1. GaSe, sheet: HSE06 ionization energy 6.3 eV
2. trigonal ZnCoOTe (P3m1, #156): PBEsol cell volume per atom 17 A^3/atom